Calculated properties

Ti$_3$VWSi$_3$ in P6$_3$22 / optB88-vdW / heat of formation: -0.58 eV atom⁻¹